DFT results

When the reaction Ru(acac)2(CO)2 → RuC12H14O6* (in which its C bonds to the surface's O; Ru(acac)2(CO)2 = bis(acetylacetonato)dicarbonylruthenium) on a-TiO2 with an OH site density of 4.1 sites/nm² (simulation cell cross-section 1.46 nm²) is calculated with r2SCAN+rVV10 (remark: one patch of a glass that a learned potential made), the C–O bond length of the newly formed bond in the product is 1.36 Å.
When the reaction butanal → butanal* (bound by its C and its O, with one of the surface's OH pulled off it and onto the C) on Cu2O(100) model of the Cu native oxide, with 5.6 bridging OH sites per nm² (simulation cell cross-section 1.43 nm²) is calculated with r2SCAN+rVV10, the C–O bond length of the newly formed bond in the product is 1.42 Å and the O–Cu bond length of the newly formed bond in the product is 1.84 Å.
When the reaction Mo(CO)6 → MoC6O6* (in which its C bonds to the surface's O) on bare amorphous HfO2 (1.19 nm² cell) is calculated with r2SCAN+rVV10 (remark: one patch of a glass that a learned potential made), the C–O bond length of the newly formed bond in the product is 1.36 Å.